Computed values

B-O bond breaking by acid hydrolysis (H3O⁺, aqueous) in the B(OH)2-OB(OH)2 cluster model of B2O3, 3 further explicit waters, etchant at 1 mol/L, an alternative to the lowest path found, associative path
functional: ωB97M-V/SMD//B3LYP-D4
remark: this method missed its lab check; probably too high, as the hydronium must stay beside the bond
maximum Gibbs energy rise from the reactants or any minimum to a later transition state at 25 °C: 71.5 kJ/mol

a-InGaZnO4 (cooling rate 270 K/ps), O atom (bonded to 1 In, 1 Ga and 1 Zn; 3.13 Å from the defect) at an O vacancy (charge +2; the missing O was bonded to 2 In and 2 Zn; nearest metals Zn at 1.6 Å, Zn at 1.9 Å, In at 2.5 Å, In at 2.6 Å and Ga at 3.0 Å)
functional: LAK on r2SCAN geometries
remark: such values missed their lab check; a learned potential made the glass; includes a lasting rearrangement of the glass
¹⁷O quadrupolar coupling constant C_Q: 5.29 MHz

SiClF(ads) → SiCl(ads) + F(ads) on NiSi(010) (Ni/Si termination, b < a < c)
functional: r2SCAN+rVV10//rev-vdW-DF2
remark: not checked against measurements
ΔrE for separately adsorbed species: -0.28 eV

the reaction NbHCp2* → NbCp2* + H* on Si-terminated NbSi2(10-12)
functional: harmonic transition-state theory on rev-vdW-DF2
remark: this method missed its lab check on barriers; the surface itself rearranges; the barrier may be far too high, as the path may not begin at the reactant's lowest pose
200 °C forward rate constant, log10(k/s⁻¹): 4.1
300 °C forward rate constant, log10(k/s⁻¹): 5.7
400 °C forward rate constant, log10(k/s⁻¹): 6.8
common logarithm of the rate constant of the back reaction in s⁻¹ per site, at 300 °C and unit coverages: 5.2

O2 on O-precovered Rh(111) (9.9 O/nm²), 1.01 nm² cell
functional: RPBE//rev-vdW-DF2
remark: the same calculation in rev-vdW-DF2 missed its lab check on clean surfaces; the layer rearranges into a higher form than its reference, and a lower one may exist; the search may have missed a lower arrangement of the layer
adsorption energy E_ads (negative = bound): 0.36 eV

first intermediate in the aqueous cleavage of the B-O bond of B(OH)2-OPO(OH)2 (a cluster model of borophosphosilicate glass) by OH⁻, 3 further explicit waters, etchant at 1 mol/L, associative path; at this point: adduct
functional: B3LYP-D4/C-PCM
B–O distance to the leaving group: 1.476 Å

a-In–Ga–Zn–O with cation ratio In:Ga:Zn = 2:1:1, O atom (bonded to 2 In, 1 Ga and 1 Zn at 2.04 to 2.11 Å), defect-free, quenched sample 3
functional: HSE06 on r2SCAN geometries
remark: such values missed their lab check; a learned potential made the glass
¹⁷O quadrupolar coupling constant C_Q: 3.31 MHz

cyclo[CCHCHCHCH] adsorbed on Si-terminated CoSi2(111) precovered with 2.0 Co(Cp) per nm², 1.49 nm² cell
functional: optB88-vdW//rev-vdW-DF2
remark: the same calculation in rev-vdW-DF2 missed its lab check on clean surfaces
ΔE_form (ref. CH4(g) and H2(g)): 5.65 eV

an isolated pair of neutral H and Pb atoms, lowest electronic state found, relative to the separate atoms
functional: scalar-relativistic Hartree-Fock
remark: not checked against measurements; lacks spin-orbit coupling, which matters here
interaction energy at a separation of 0.45 Å: 200.1 eV
interaction energy at a separation of 0.5 Å: 147.6 eV
interaction energy at a separation of 0.6 Å: 84.23 eV
interaction energy at a separation of 0.7 Å: 50.59 eV
interaction energy at a separation of 0.8 Å: 31.42 eV
interaction energy at a separation of 0.9 Å: 19.80 eV

reaction Ta((CH3)3CN)(NH2)* → Ta((CH3)3CNH)(NH)* on N-terminated ε-TaN(10-11)
functional: r2SCAN+rVV10//rev-vdW-DF2
remark: the same calculation in rev-vdW-DF2 missed its lab check
intrinsic activation energy of the surface step, from the adsorbed reactant: 2.02 eV

reaction Ti(N(CH3)2)2(Cp)* → Ti(N(CH3)2)(Cp)* + N(CH3)2* on Si-terminated C54-TiSi2(111)
functional: rev-vdW-DF2
remark: this method puts whole depositions too far uphill
ΔrE for separately adsorbed species: -0.63 eV

amorphous Ta2O5 with 4.7 OH per nm², reaction O-H* + MoO2Cl2 → O-MoO2Cl* + HCl at a full inhibitor layer of butanethiol (bound by BuSH + OH* → C4H9S* + H2O; 3.1 per nm²), less one molecule per cell,, 1.27 nm² cell
functional: r2SCAN+rVV10
remark: not checked against measurements; one patch of a glass that a learned potential made; the slab has a lower form
adsorbed-product state energy with respect to the isolated reactants: -0.59 eV

two-atom system of uncharged Rb and Hf in free space, lowest electronic state found, spin-unrestricted
functional: scalar-relativistic r2SCAN
net unpaired electron count at an internuclear distance of 2.4 Å: 3
net unpaired electron count at an internuclear distance of 2.6 Å: 3
net unpaired electron count at an internuclear distance of 2.8 Å: 3
net unpaired electron count at an internuclear distance of 3 Å: 3

WSi2 in I4/mmm, No. 139, Sn diffusion via vacancies, on Si's site, paired with a vacancy of Si
functional: r2SCAN meta-GGA
q_Bader(Sn) at the transition state: 0.22 e
transition-state tin magnetic moment: 0.0 Bohr magnetons
relaxation volume at the saddle point: 8.7 Å³
nearest tin-silicon distance at the transition state: 2.65 Å
nearest tin-tungsten distance at the transition state: 2.66 Å

bare Ru(0001), inhibitor layer of 1-hexene (bound by BuCHCH2 → C6H11* + ½ H2), 1.57 nm² cell
functional: r2SCAN+rVV10
remark: this method missed its lab check on layers' densities and losses
reaction energy per added molecule from 0 to 0.6 per nm²: -1.88 eV
reaction energy per added molecule from 0.6 to 1.3 per nm²: -1.83 eV
reaction energy per added molecule from 1.3 to 1.9 per nm²: -1.82 eV
reaction energy per added molecule from 1.9 to 2.5 per nm²: -1.48 eV
reaction energy per added molecule from 2.5 to 3.2 per nm²: -0.77 eV
reaction energy per added molecule from 3.2 to 3.8 per nm²: -1.58 eV

bare Mo(110), surface Mo atom (bonded to 10 Mo, and to F of the adsorbate; level with the adsorbate-free surface's top heavy atom; one of 3 alike) beside reacted CF2 (split into CF (on Mo) and F (on Mo)), coverage 0.89 per nm²
functional: r2SCAN ΔSCF on r2SCAN+rVV10 geometries
remark: its lab check passed, but had no case like this; other products may be lower
Mo 3d5/2 core-level binding energy (CLBE, Fermi-level reference, aligned to one measured peak): 227.83 eV
Mo 3d5/2 CLS relative to the substrate component: -0.06 eV
Mo 3d5/2 CLS in the initial-state approximation, relative to the substrate peak: 0.12 eV
final-state relaxation term in BE(Mo 3d5/2) − BE(substrate Mo 3d5/2): -0.18 eV

clean (100) surface of TiN, C atom (bonded to 2 H, N and C; one of 2 alike) of intact adsorbed trimethyl(pyrrolidino)silane, coverage 0.86 per nm²
functional: PBEsol ΔSCF on r2SCAN+rVV10 geometries
remark: its lab check passed, but had no case like this; the hole is probably overscreened in this small cell
C 1s core-level binding energy (CLBE, Fermi-level reference, aligned to one measured peak): 286.96 eV

the gas-phase dissociative electron attachment e⁻ + tBuNH2 → NHtBu + H⁻, parent molecule: tert-butylamine
functional: CCSD(T)//ωB97X-D3(BJ)
remark: not checked against measurements
Eth (thermochemical, 0 K): 3.55 eV

B3 AlSb, C(Al), charge +1, no free-carrier scattering
functional: PBEsol (partly with r2SCAN force constants) + T-matrix and Boltzmann transport
remark: the same calculation in r2SCAN missed its lab check on dopants that give free carriers; the defect's scattering is probably a little low
300 K lattice thermal conductivity at a defect density of 1E17 cm-3: 40.7 W/m-K
κ_lat(300 K) at a defect concentration of 1×10¹⁸ cm⁻³: 40.3 W/m-K
κ_lat(300 K) at a defect concentration of 1×10¹⁹ cm⁻³: 37.1 W/m-K
lattice thermal conductivity at room temperature for a defect concentration of 1 × 10²⁰ cm⁻³: 25.4 W/m-K
κph (T = 300 K, n_def = 1 × 10²¹ cm⁻³): 12.2 W/m-K

Si-I, Mg(Si), net spin 1 μB at charge -1 and 0 μB at charge -2
functional: DD-r2SCAN
remark: the carrier changes its orbital on the way; from an extrapolated curve; such barriers missed their lab check, and real ones can be far lower
classical h⁺ capture barrier (CCD curve crossing, q_initial = -2): 1.02 eV

B-F bond rupture in [B(OH)F2-F]⁻ by H3O⁺ attack (aqueous acid hydrolysis), 3 further explicit waters, etchant at 1 mol/L, dissociative path
functional: LC-ωPBE-D3(BJ)/SMD//B3LYP-D4
remark: this method missed its lab check; the change with temperature is unreliable; rough, as its top isn't a saddle
log₁₀(k_TST/s⁻¹) per bond (80 °C, [etchant] = 1 M): -0.8
log₁₀(k_TST/s⁻¹) per bond (160 °C, [etchant] = 1 M): 0.1

CH3C(O)OOH + SiH2(CH3)(SiH2OH) reaction yielding CH3COOH + SiH2(CH3)(OSiH2OH) in water, undissociated molecules at 1 mol/L in pure water, no explicit solvent
functional: DLPNO-CCSD(T)/CBS//B3LYP-D4 plus ωB97M-V/SMD solvation
remark: checked against only a few measurements
Gibbs free energy of reaction at 25 °C: -559.8 kJ/mol

gas-phase reaction Al(N(CH3)2)2(iPr-amd) → Al(CH3CH(CH3)NC(CH2)NCH(CH3)CH3)(N(CH3)2) + HN(CH3)2, iPr-amd: N,N'-diisopropylacetamidinate
functional: r2SCAN+rVV10//PBE0-D3(BJ)
remark: not checked against measurements
reaction enthalpy ΔrH at T = 298 K: 234.6 kJ/mol

a-Al2O3 functionalized with OH at 7.2 groups/nm², Ta atom (bonded to 5 Cl, and to O of the surface) of intact adsorbed TaCl5, coverage 0.90 per nm²
functional: r2SCAN on r2SCAN+rVV10 geometries
remark: one small patch, and a learned potential made the glass; the surface is metastable, as it has a lower form; a bond of the surface opens
ground-state Bader charge of Ta: 2.64 e
Ta Bader charge (core-hole state, incl. hole charge): 2.38 e
Bader electron gain ΔN of the adsorbate in response to core ionization (overestimates the transferred charge): 0.32